## SrMgPd₂Ga (I-4m2), Zn(Ga), 1 out of 5
DFT (r2SCAN) results
density of states within about 0.4 eV of the Fermi energy: 0.424 states/eV per atom

## AgTlGeF₆ (P312), O(F), 16.7% O doping
DFT (r2SCAN) results
total spin moment per cell: 1 μ_B
max. atomic spin moment ms: 0.391 μ_B

## TiIr₆Rh (Fm-3m), Au(Rh), 1 out of 4
DFT (PBEsol) results
substitution energy: 1.65 eV

## Sr₂PdZn (R3m), Zn(Pd)⁰, 28-atom simulation cell, with respect to the elemental phases
vdW-DF2 results
remark: doubtful: it includes the strain energy of another functional's geometry
ΔEf: 1.27 eV

## NaAg3S2 (Fd-3m), Ni substituting for Ag, 1 in 12
DFT-LDA results
remark: doubtful: it includes the strain energy of another functional's geometry
substitution energy: 0.87 eV

## ZrCu₂Ga (P6₃/mmc), (10-10) slab, 3.6 Å thick
hybrid DFT (HSE06) results
density of states within about 0.2 eV of the Fermi energy: 0.685 states/eV per atom

## Ni3Ti-type ZrPd₃, (0001) slab, 20.7 Å thick
vdW-DF3-opt1 results
workfunction: 4.83 eV

## Ag6Al, (101) film, about 9 Å thick ({771} on the underlying cubic axes), with Au for the outermost Ag
DFT (PBEsol) results
workfunction: 4.46 eV

## MgIr₂In (Fm-3m), (110) slab, 6.7 Å thick
HISS results
calculated band-gap energy: 0.00 eV

## Cr7Se8 (C2/m), S substituting for Se (site 1 of 3), 1 in 16
DFT (PBEsol) results
lattice parameter a: 11.59 angstrom
b: 7.304 angstrom
c: 8.298 angstrom
mean dopant–neighbour distance over the 6 closest atoms: 2.466 angstrom
atomic volume change ΔΩ/Ω0: -2.120 %

## Ba₂ZnO₂Cl₂ (C2/m), Sb(Zn), 1 out of 6
TASK results
total spin moment per cell: 1.008 μ_B
max. atomic spin moment ms: 0.356 μ_B

## Ni₇Si₃ (C2/m), (100) slab, 11.9 Å thick
DFT (PBEsol) results
workfunction: 4.78 eV